Calculated properties

When the isolated neutral Mg–Ag diatomic system (lowest electronic state found, spin-unrestricted) is calculated with scalar-relativistic r2SCAN, the ⟨S**2⟩ at r = 0.2 Å is 0.76, the ⟨S**2⟩ at r = 0.25 Å is 0.76, the ⟨S**2⟩ at r = 0.3 Å is 0.76, the ⟨S**2⟩ at r = 0.35 Å is 0.77, the ⟨S**2⟩ at r = 0.4 Å is 3.76 and the ⟨S**2⟩ at r = 0.45 Å is 3.76. When the reaction O-H* + HfCp2Cl2 → O-Hf(C5H5)Cl2* + CpH (HfCp2Cl2 = dichlorobis(cyclopentadienyl)hafnium) at a full inhibitor layer of aniline (bound by aniline + OH* → C6H6N* + H2O; 4.2 per nm²), less one molecule per cell, on amorphous HfO2 with 6.7 OH per nm² (1.19 nm² cell, gas at 10 Pa) is calculated with transition-state theory on optB88-vdW//r2SCAN+rVV10 (remark: not checked against measurements; from a constrained structure, not a true saddle; one patch of a glass that a learned potential made; with estimated vibrations), the log10 of the rate constant from the adsorbed state in s⁻¹ at 250 °C is -11.2. We ran HSE06 on r2SCAN geometries on a Ga atom (bonded to 5 O; 3.94 Å from the defect) at an O vacancy holding two H (charge 0; as two H on metals; the missing O was bonded to 3 Ga; nearest metals Ga at 1.6 Å, Ga at 1.8 Å, Ga at 2.7 Å, Ga at 2.8 Å and Ga at 3.4 Å) in amorphous Ga2O3 (remark: such values missed their lab check; a learned potential made the glass) and found that its ⁷¹Ga quadrupolar coupling constant C_Q is -14.5 MHz. We ran transition-state theory on r2SCAN+rVV10 on one HF molecule in amorphous carbon hydrogenated to 36 at.% H (model composition C96H54) (at one cell's bottleneck, in a ring of 24 C atoms, centred 1.69 Å from the nearest atom of the undisturbed glass, closest contact H to C 1.76 Å) (remark: not checked against measurements; the glass is a bond-switching model; uncertain by an order of magnitude or more; a real film may be far more permeable) and found that its log10 permeability coefficient (mol m⁻¹ s⁻¹ Pa⁻¹) for that cell at 200 °C, dilute gas is -17.3 and its log10 permeability coefficient (mol m⁻¹ s⁻¹ Pa⁻¹) for that cell at 400 °C, dilute gas is -16.6. When the third intermediate in the aqueous cleavage of the Si-N bond of Si(NH2)2F-NHSiH3 (a cluster model of silicon nitride) by H2SO4 (3 further explicit waters, etchant at 1 mol/L, its parts already together, associative path; at this point: adduct) is calculated with ωB97M-V/SMD//B3LYP-D4, the Wiberg bond index (WBI) for the Si-N bond to the departing group is 0.80, the intrinsic atomic orbital partial charge on the central silicon atom is 1.85 e, the IAO charge q(N) of the leaving atom is -1.19 e and the Wiberg bond order (WBO) of the new silicon–oxygen bond is 0.73. We ran ωB97M-V//r2SCAN+rVV10 on the reaction Hf* + 4 F* + H2(g) → HfHF3(g) + HF(g) at the added Hf atom (originally bonded to 6 F) on (100) surface of HfF4 with one extra HfF4 unit (1.52 nm² cell) (remark: r2SCAN+rVV10 missed its lab check on which materials etch) and found that its energy of the overall reaction per atom removed is 4.16 eV. When the gas-phase dissociative electron attachment e⁻ + Si(OMe)3(OPh) → Si(OMe)3 + OPh⁻ is calculated with B2GP-PLYP-D3(BJ)//ωB97X-D3(BJ) (remark: not checked against measurements), the E_th (thermochemical, 0 K) is 2.35 eV. We ran r2SCAN+rVV10 on antipolar orthorhombic (Pbca) ZrO2 with Gd on 6.25% of the cation sites and compensating vacancies on 1.56% of the O sites (clamped to the polar phase's (001) plane at -1% biaxial strain, in its own lowest orientation, one quasi-random Zr30Gd2O63 cell) and found that its average volume per cation is 33.82 Å^3 and its mean in-plane stress (tensile positive) is -3.1 GPa. We ran transition-state theory on rev-vdW-DF2//r2SCAN+rVV10 (no better than guessing on published processes) on the initial uptake of bis(2,4-dimethylpentadienyl)ruthenium after the inhibitor (dimethylamino)trimethylsilane (100 Pa; a full layer wherever it stays) on clean Ru(0001) vs. a-Si3N4 bearing 4.3 NH2/nm² and 4.3 NH/nm² (precursor at 10 Pa) (remark: this method missed its lab check on sticking probabilities; first steps on ideal surfaces, not a film's selectivity; one patch of a glass that a learned potential made; the slab has a lower form; this approach missed its lab check on selectivity; uptake on Ru(0001) may be too high) and found that its base-10 logarithm of the uptake rate on Ru(0001) relative to Si3N4 at 150 °C is -2.6, its base-10 logarithm of the uptake rate on Ru(0001) relative to Si3N4 at 250 °C is -3.6 and its base-10 logarithm of the uptake rate on Ru(0001) relative to Si3N4 at 350 °C is -3.5. When a surface Zn atom (bonded to 5 O; 1.0 Å below the adsorbate-free surface's top heavy atom; one of 2 alike) beside the adsorbed product of the step OH* + aniline → NHPh* + H2O on hydroxyl-covered wurtzite-type ZnO(0001) bearing 5.6 bridge-bonded OH groups per square nanometer (coverage 0.92 per nm²) is calculated with HSE06 ΔSCF on r2SCAN+rVV10 geometries (remark: the slab has an unscreened polarization field; the slab's own field lowers the top's lines by roughly 0.2 eV against the substrate's; the product may have lower forms), the E_B(Zn 2p3/2) − E_B(substrate Zn 2p3/2) is 0.14 eV. When the gas-phase ion-pair formation e⁻ + WF5(NHMe) → WF4(NHMe)⁺ + F⁻ + e⁻ is calculated with B2GP-PLYP-D3(BJ)//ωB97X-D3(BJ) (remark: not checked against measurements), the E_th (thermochemical, 0 K) is 9.23 eV. When an ordered monolayer of the amine C12H27N (R-NH2 → RNH2*, R = dodecyl) on clean α-Al2O3(0001) surface (3.41 molecules per nm², 2 per cell) is calculated with rev-vdW-DF2 (remark: this kind of calculation missed its lab check), the ML thickness (top atom of uncoated substrate to top atom of film, leaving out H) is 10.7 angstrom.